First-principles data

rhombohedral NSc2Y [R-3m], (11-20)-oriented surface, d_slab = 8.1 Å
functional: HSE06
calculated band gap: 0.00 eV

hexagonal Al6CoNi3W6 [P-6]
functional: r²SCAN
density: 10.82 g/cm³
mean distance to the nearest neighbour: 2.581 Å
lattice constant a: 6.961 Å
lattice constant c: 5.487 Å
mean distance from Co to its 11 nearest neighbours: 2.608 Å
mean distance from Ni to its 11 nearest neighbours: 2.626 Å

triclinic As2S2Se2Sr [P1]
functional: r²SCAN
mean distance from Se to its nearest neighbour: 2.402 Å

tetragonal MnPt6Y [P4/mmm]
functional: PBEsol
lattice constant a: 3.971 Å
lattice constant c: 7.958 Å

monoclinic PbRb2S4Th [P2/m], neutral missing sulfur atom (next to 2 Pb, 3 Rb and 1 Th), 32-atom supercell, referenced to the pure elements
functional: r²SCAN+rVV10
formation energy: 4.11 eV

rhombohedral CoIr2Pt [R3m], (11-20)-oriented surface, d_slab = 6.7 Å
functional: HSE06
density of states within about 0.2 eV of the Fermi level: 0.489 states/eV per atom
spin polarisation near the Fermi level: 7.87 %
largest spin moment on one atom: 2.450 μB

Ca2Pt4AgGa3 [P-4m2], neutral Pt vacancy (site 1 of 3), 30-atom cell
functional: BLYP
density of states within about 0.4 eV of the Fermi level: 0.398 states/eV per atom

thiospinel MnS4Sc2, neutral missing scandium atom, 28-atom host supercell
functional: r²SCAN
remark: not the ground state
mean outward shift of the defect site's first shell of neighbours: 0.108 Å
largest shift of a host atom: 0.149 Å

CoNbTi2, film, in (110) orientation,, approximately 8 Å thick, indexed in the ordered unit cell, with Ni on the outermost Co sites
functional: BEEF-vdW
work function: 4.29 eV

MgMn2O8, rhenium incorporated on the manganese sublattice in a sheet, 1 of 6 replaced
functional: PBEsol
remark: doubtful
electron affinity: 6.48 eV

AlB2-type Si2Y, scandium incorporated on the yttrium sublattice, 1 of 8 replaced
functional: r²SCAN
substitution energy: 0.68 eV

trigonal AcCuO6Te [P312]
functional: PBEsol
lowest optical phonon at the zone centre (negative if imaginary): 99.98 cm⁻¹

SrLa4Se5 [I4/mmm], (100) surface, 8.5 Å film
functional: r²SCAN+D3(BJ)
density of states within about 0.2 eV of the Fermi level: 0.557 states/eV per atom

hexagonal AlC2Ti3 [P63/mmc], oxygen incorporated on the carbon sublattice, 1 of 16 replaced
functional: r²SCAN
lattice constant a: 3.067 Å
lattice constant c: 18.57 Å
mean distance from the doped site to its 6 nearest neighbours: 2.149 Å
change in volume per atom: -0.519 %

cubic Ni3Rh [Pm-3m], (111)-oriented surface, d_slab = 6.2 Å
functional: HSE06
density of states within about 0.2 eV of the Fermi level: 0.243 states/eV per atom
spin polarisation near the Fermi level: -14.83 %
largest spin moment on one atom: 1.142 μB

Ta2Pd [Fmmm], (010) surface, 12.8 Å film
functional: r²SCAN
work function: 4.28 eV

Y6CuSe3S2 [C2/m], (010) surface, 17.8 Å film
functional: r²SCAN
mean distance to the nearest neighbour: 2.760 Å
distance between the film's outermost nuclei: 16.30 Å
shortest distance between two atoms: 2.603 Å

La2Pd4As3P [P-4m2], Au substituting for Pd (site 1 of 3), 1 in 16
functional: r²SCAN
lattice constant a: 4.458 Å
lattice constant c: 9.773 Å
mean distance from the doped site to its 4 nearest neighbours: 2.637 Å
change in volume per atom: 0.570 %

rock-salt PbSe [Fm-3m], Ni substituting for Pb, 1 in 16
functional: PBEsol+DMFT
remark: doubtful: the run may have ended in a false, metastable or unconverged electronic or spin state
largest lasting moment of a d shell in the paramagnet: 0.907 μB
largest instantaneous moment of a d shell: 1.038 μB

orthorhombic Ba2S4Si [Ama2], germanium incorporated on the silicon sublattice, 1 of 4 replaced
functional: r²SCAN
lattice constant a: 10.18 Å
lattice constant b: 10.67 Å
lattice constant c: 7.426 Å
mean distance from the doped site to its 4 nearest neighbours: 2.228 Å
change in volume per atom: 0.578 %

cubic MnMoNbTa [F-43m], (110)-oriented surface, d_slab = 11.0 Å
functional: PBEsol
work function: 4.64 eV

tetragonal La2Mn3P4Rh [P-4m2], neutral missing phosphorus atom (next to 4 Mn), 30-atom host supercell
functional: r²SCAN
density of states within about 0.4 eV of the Fermi level: 0.615 states/eV per atom
spin polarisation near the Fermi level: -8.52 %
net spin moment of the cell: 33.02 μB
largest spin moment on one atom: 3.616 μB

rhombohedral AgBr3 [R-3m], (11-20)-oriented surface, d_slab = 6.3 Å
functional: r²SCAN
surface energy: 0.13 J/m2

tetragonal Bi2K2Sc2Se [I4/mmm], neutral missing selenium atom, 35-atom host supercell
functional: LDA
density of states within about 0.4 eV of the Fermi level: 0.382 states/eV per atom